Calculated properties

Compound & Symmetry & Case & Functional & Remark & Result \\
\hline
monoclinic Mg$_2$GeSi$_2$O$_8$ & C2/m & - & r2SCAN & - & theoretical density 3.743 g/cm3; mean nearest-neighbour (NN) spacing 1.709 angstrom; lattice parameter along the a axis 12.12 angstrom; lattice constant b 2.945 angstrom; unit-cell edge length c 9.328 angstrom; conventional unit cell angle β 125.5 ° \\
rhombohedral Ba$_2$SrCa & R3m & (11$\bar{2}$0) face, 6.2-Å-thick slab & PBEsol & doubtful: the cells may differ in a second way, such as a distortion that only some of them made, so their differences needn't come from the stated change & specific surface energy 0.4 J m-2 \\
Sc2MnTeO8 & Cmmm & - & PBEsol & - & largest single-site spin moment (m$_{max}$) 2.509 μ_B \\
AlNb2C & Cm & - & WC & doubtful: the average over energy may be far from the value at the Fermi level itself, and can even change the other way & density of states N(E) averaged over approximately E$_F$ ± 0.4 eV 0.353 states/eV per atom \\
Fe$_2$Ir$_5$Ni$_2$ & - & slab cut parallel to the (001) plane, ≈11-Å-thick layer with the outermost Fe substituted by Mn, indices in the ordered crystal's lattice basis & vdW-DF-C09 & - & density of states N(E) averaged over approximately E$_F$ ± 0.2 eV 1.215 states/eV per atom; spin polarization ratio near the Fermi energy 11.57 %; largest single-site spin moment (m$_{max}$) 3.516 μ_B \\
cubic BaMnAl$_3$ & Pm$\bar{3}$m & substitutional K on the Ba site, substituted fraction x = 1/8 & PBEsol & - & substitution energy E$_{sub}$ 1.6 eV \\
orthorhombic YHfNi$_2$Al$_4$ & Amm2 & neutral Y-site vacancy, 32-atom simulation cell & GAM & - & density of states N(E) averaged over approximately E$_F$ ± 0.4 eV 0.477 states/eV per atom \\
orthorhombic Hf$_3$TiNi$_2$Si$_4$ & Amm2 & - & MACE-MPA-0 (machine-learned potential) & - & formation enthalpy -0.8 eV per atom \\
orthorhombic TaRh$_2$ & Cmcm & (010) face, 11.9-Å-thick slab & r2SCAN & - & specific surface energy 2.8 J m-2 \\
tetragonal Ti$_4$TaNb$_3$Te$_4$ & I4mm & - & r2SCAN+D3(BJ) & - & volume 21 Å3/atom \\
rhombohedral Cs$_2$Cu$_3$HfF$_{12}$ & R$\bar{3}$m & neutral Cs interstitial, 36-atom simulation cell & r2SCAN & not the ground state & net magnetic moment of the simulation cell (spin only) 5 μ_B; largest single-site spin moment (m$_{max}$) 0.714 μ_B \\
MgCd2HgTe4 & Amm2 & - & DD-PBE0 & - & calculated largest gap near E$_F$ 1.088 eV; calculated energy gap between occupied and unoccupied states 1.088 eV \\